formula; system; functional; remark; minimum segregation energy over all sites, relative to a substitutional site in bulk Ir (negative if bound) [eV]
fcc Ir Σ3(112)[1-10] symmetrical tilt grain boundary with Ti solute; areal solute density 1/0.72 nm⁻²; DFT (PBEsol); the same calculation in r2SCAN missed its lab check; 0.09
Al at the Ir(111)/Ti(0001) coincidence interface; 1.02 nm² of interface per solute atom, supercell with 16:13 surface cells, rotation angle 13.9°, in-plane strains in Ti of 2.7% and 2.7%; RPBE; "not checked against measurements; an idealized interface, with no sites tried inside the Ti; the interface's composition is only metastable; a lower structure may exist"; -0.04